When the neutral sulfur vacancy (site 1 of 4) in Cd3Hg3S4Se2 (P3m1) (36 atoms per supercell, pure elements as reference) is calculated with DFT-r2SCAN, the E_form is 1.46 eV.
We ran DFT-r2SCAN on a neutral Al-on-In antisite (site 2 of 2) in ScIn2Al3N6 (Cm) (36-atom cell, from the pure elements) and found that its E_form is -3.28 eV.